First-principles data

Calculations on Y₂GaN₃ [No. 164] (under 10 GPa pressure) with PET-OMat-S (machine-learned potential) yield a mean atomic volume of 12.3 A^3/atom. Calculations on Ta2VC2 [R-3m] with PW91 (remark: doubtful: it includes the strain energy of another functional's geometry) yield a ΔE_f of -0.57 eV/atom.